{"compound": "Mn3RuIn4Sn4", "space_group": "P4", "method": "r2SCAN meta-GGA", "density of states within about 0.4 eV of the Fermi energy [states/eV per atom]": 0.469, "spin polarization around the Fermi energy [%]": -20.07, "largest on-site spin moment [Bohr magnetons]": 3.443}
{"compound": "ZrTaC2", "space_group": "P4/nmm", "system": "(101) surface, 9.1 Å film", "method": "HSE06 hybrid DFT", "density of states within about 0.2 eV of the Fermi energy [states/eV per atom]": 0.165}
{"compound": "Ni3CoGeSi3", "space_group": "Pmm2, no. 25", "system": "gold substituting for nickel (10-fold site), 1-in-12 replacement", "method": "HSE06 hybrid DFT", "remark": "doubtful: it includes the strain energy of another functional's geometry", "ΔE_sub [eV]": 1.76}
{"compound": "Fe3Ga", "space_group": "Pm-3n", "system": "Cr substituting for Fe, 1 in 24", "method": "PET-OMat-S (machine-learned potential)", "ΔE_sub [eV]": 0.44}
{"compound": "Ta5C2N3", "space_group": "Cm", "system": "Nb substituting for Ta (site 5 of 5), 1 in 15", "method": "r2SCAN meta-GGA", "unit-cell parameter a [Å]": 7.713, "unit-cell parameter b [Å]": 2.982, "unit-cell edge length c [Å]": 10.04, "average of the 6 shortest interatomic distances from the doping site [Å]": 2.258, "volumetric strain based on volume per atom [%]": 0.057}
{"compound": "AlCo3Ti2", "space_group": "Cmmm, no. 65", "method": "EAM (force field)", "lowest zone-centre optic mode frequency (negative when imaginary) [cm-1]": -70.63}
{"compound": "RhIr2W", "space_group": "Amm2, no. 38", "system": "neutral tungsten-on-rhodium antisite defect, 32 atoms/cell", "method": "GGA-PBEsol", "density of states within about 0.4 eV of the Fermi energy [states/eV per atom]": 0.581}
{"compound": "CdHg4SeTe4", "space_group": "Imm2", "system": "(100) surface, 9.1 Å film", "method": "HSE06 hybrid DFT", "remark": "doubtful: it includes the strain energy of another functional's geometry", "surface energy [J m-2]": 0.14}
{"compound": "NbHf2C3", "space_group": "P-3m1, no. 164", "method": "r²SCAN+rVV10+SOC", "density of states within about 0.4 eV of the Fermi energy [states/eV per atom]": 0.237}
{"compound": "(0001) Al4Ir2Mn surface", "space_group": "R-3m, no. 166", "system": "13.4 Å slab", "method": "optB88-vdW", "density of states within about 0.2 eV of the Fermi energy [states/eV per atom]": 0.477, "spin polarization around the Fermi energy [%]": -43.33, "largest on-site spin moment [Bohr magnetons]": 2.976}
{"compound": "YLi2CsBr6", "space_group": "P1, no. 1", "method": "HSE06 hybrid DFT", "computed width of the largest electronic gap close to EF [eV]": 5.523, "computed HOMO-LUMO energy gap ΔEHL [eV]": 5.523}
{"compound": "ScBr3 (scandium bromide)", "system": "selenium substituting for bromine in a sheet, 4.17% Se-doped", "method": "HSE06 hybrid DFT", "IP [eV]": 7.62}
{"compound": "InY3S", "space_group": "Cmcm, no. 63", "method": "r2SCAN meta-GGA", "volume [Å3/atom]": 26.4}
{"compound": "(10-11) Ca4S3 surface", "space_group": "R-3m, no. 166", "system": "3.4 Å slab", "method": "GGA-PBEsol", "density of states within about 0.2 eV of the Fermi energy [states/eV per atom]": 0.511}
{"compound": "PdZn8", "space_group": "I4/mmm", "system": "(100) surface, 8.1 Å film", "method": "r²SCAN+SOC", "remark": "doubtful: it includes the strain energy of another functional's geometry", "surface energy [J m-2]": 1.04}
{"compound": "Ga6Al2P5Sb3", "space_group": "R3m", "system": "neutral Ga-on-Al antisite (site 2 of 2), 48-atom cell, from the pure elements", "method": "TM", "remark": "doubtful: it includes the strain energy of another functional's geometry", "formation energy E_f [eV]": -0.04}